Formula  Space group  System  Method  Remark  Result
RuIrO4  #65  -  r2SCAN  -  electronic density of states near the Fermi level (within about 0.2 eV) 0.433 states/eV per atom
Ti3MoC3N  R3m  -  PBEsol  -  electronic density of states near the Fermi level (within about 0.2 eV) 0.371 states/eV per atom; Hill-averaged shear modulus GH 206.8 GPa; modulus of elasticity (Hill average) 504.1 GPa; stiffness matrix element C11 569.5 GPa; stiffness matrix element C12 148.4 GPa; stiffness matrix element C13 179.5 GPa
KRh2P2  #139  -  vdW-DF-cx  -  electronic density of states near the Fermi level (within about 0.2 eV) 0.327 states/eV per atom
Zn2Cr3O8  C2/m  (100) surface, 4.7 Å film  rMS-RPBEl  -  electronic density of states near the Fermi level (within about 0.2 eV) 0.412 states/eV per atom; near-EF spin polarization 100 %; maximum site-projected spin moment 2.172 μ_B
NpFe2Ge2  I4/mmm  -  PBEsol  doubtful  electronic density of states near the Fermi level (within about 0.2 eV) 2.425 states/eV per atom; near-EF spin polarization 75.17 %; maximum site-projected spin moment 3.354 μ_B
WPd3  #139  -  TM  -  electronic density of states near the Fermi level (within about 0.2 eV) 0.662 states/eV per atom; Fermi velocity averaged over the Fermi surface 3.864 10⁵ m/s
ScGe  #62  -  r2SCAN  -  electronic density of states near the Fermi level (within about 0.2 eV) 0.423 states/eV per atom
V4N2PAs  P-6m2  -  PBEsol  -  electronic density of states near the Fermi level (within about 0.2 eV) 0.661 states/eV per atom; Hill-averaged shear modulus GH 109.0 GPa; modulus of elasticity (Hill average) 282.9 GPa; stiffness matrix element C11 353.2 GPa; stiffness matrix element C12 146.9 GPa; stiffness matrix element C13 181.1 GPa
Nb8In(110)  #139  13.9 Å thick layer  optB88-vdW  -  electronic density of states near the Fermi level (within about 0.2 eV) 1.182 states/eV per atom
Hf4TiC2N3  Immm  (001) surface, 7.9 Å film  r2SCAN  -  electronic density of states near the Fermi level (within about 0.2 eV) 0.358 states/eV per atom
TbAl2Ge2  #164  -  HSE06  doubtful: the run may have ended in a false, metastable or unconverged electronic or spin state  electronic density of states near the Fermi level (within about 0.2 eV) 0.785 states/eV per atom; near-EF spin polarization -75.35 %
Fe4Co  #164  -  HSE06  -  electronic density of states near the Fermi level (within about 0.2 eV) 0.841 states/eV per atom